Simulation summary

We ran DD-PBE0 on HSE06 geometries on Au incorporated on the Al sublattice in corundum (aluminium oxide) (charge +1, spin 1/2, about C1 symmetry, nucleus: O with 3 Al at 1.82 to 1.95 Å and 1 Au at 2.10 Å, 2.1 Å from the atom with the most spin) and found that its isotropic part of the ¹⁷O hyperfine tensor is -87.2 MHz, its A_dip(¹⁷O) (A∥ = A_iso + 2A_dip) is -37.8 MHz, its ¹⁷O CQ is -4.15 MHz and its atomic spin population (Voronoi partitioning) is 0.211 electrons.

We ran hybrid DFT (HSE06) on Ir incorporated on the Hf sublattice in monoclinic hafnium dioxide (charge -2, spin 1/2, about C1 symmetry, nucleus: O with 1 Ir at 1.99 Å and 3 Hf at 2.11 to 2.25 Å, 1.99 Å from the atom with the most spin) (remark: this charge is never the stable one) and found that its isotropic part of the ¹⁷O hyperfine tensor is -6.77 MHz, its A_dip(¹⁷O) (A∥ = A_iso + 2A_dip) is -9.52 MHz, its ¹⁷O CQ is -2.48 MHz, its EFG asymmetry (Vxx − Vyy)/Vzz is 0.65, its atomic spin population (Voronoi partitioning) is 0.062 electrons and its integrated s spin density inside the atomic PAW sphere is 0.001 electrons.